BiNi2O4 (Fd-3m) was studied in r²SCAN, from the optical spectrum, where its plasma energy of the free electrons equals 1.16 eV.
The (0001) facet of rhombohedral Ca$_3$PbSe$_4$ (R$\bar{3}$m, no. 166) was studied in r2SCAN, where its surface energy equals 0.41 J/m2.
orthorhombic La$_2$O$_5$Zn$_2$ (Pnma, no. 62) was studied in Meep, on r²SCAN+rVV10 with the gap of HSE06, where its efficiency of a flat lens's zone at 532 nm equals 29.4 %.
Within r²SCAN+rVV10, tetragonal BeGeTe$_4$Tl$_2$ (I$\bar{4}$2m, no. 121) is found to have a volume of 29.5 Å³/atom.
orthorhombic PrSi (Pnma, no. 62) was studied in a calculation of the electrons' pair interaction (RPA screening on LDA's bands, with Morel-Anderson retardation), where its Coulomb repulsion μ* for phonons of 25 meV equals 0.13.
Within r2SCAN, monoclinic Cu$_2$HgSeSnTe$_3$ (Cm, no. 8) is found to have a density of 6.54 g/cm³, an energy above competing phases of 15 meV/atom and a cohesive energy of 2.82 eV/atom.
Within HSE06, LiCu2AsS4 (I-42m) is found to have a formation energy of -0.52 eV/atom.
monoclinic BiO$_4$Sc (P2/c, no. 13) was studied in DD-r²SCANH with spin-orbit coupling, where its calculated band gap equals 3.09 eV.
ThNiSn (F-43m) was studied in AMSET without the carriers' screening of phonons (r²SCAN's bands fitted to HSE06's, with spin-orbit coupling), where its mobility of holes at 300 K by AMSET equals 1051 cm²/(V s), its peak power factor with holes at 300 K by AMSET equals 67.4 μW/(cm K²), its Seebeck coefficient with 10¹⁹ holes per cm³ at 300 K by AMSET equals 232 μV/K, its peak figure of merit with holes at 300 K for an assumed lattice equals 1.01, its mobility of holes at 300 K by AMSET along the second-best axis equals 1051 cm²/(V s) and its rate at which polar phonons scatter holes in the pure crystal at 300 K equals 6.3 per ps.
Within r2SCAN, orthorhombic Al$_4$CN$_2$O (Pmn2$_1$, no. 31) is found to have a density-of-states mass of the electrons of 0.30 mₑ, a density-of-states mass of the holes of 1.39 mₑ, an electrons' least distance to the next band, among the states near their edge of 1.20 eV, an electron mass in the lightest direction of 0.30 mₑ, an electron mass in the heaviest direction of 0.32 mₑ and a distance from the electrons' edge to the other spin's of 0.00 eV.
Within r²SCAN+U, monoclinic AsCu$_2$O$_7$V (Cm, no. 8) is found to have a shear modulus of 42 GPa and a Young's modulus of 110 GPa.
Within r2SCAN, tetragonal Bi$_2$OS$_2$ (P4/nmm, no. 129) (temperature: 300, carriers: holes, doping: 19) is found to have a mobility of holes at 300 K by AMSET along the second-best axis of 195 cm²/(V s), a share of polar phonons in the pure crystal's scattering of holes at 300 K of 93 %, a rate at which polar phonons scatter holes in the pure crystal at 300 K of 62.6 per ps, a mobility with 10¹⁹ holes per cm³ at 300 K by AMSET of 112 cm²/(V s), a conductivity with 10¹⁹ holes per cm³ at 300 K by AMSET of 180 S/cm and a peak power factor with holes at 300 K by AMSET along the best axis of 22.0 μW/(cm K²).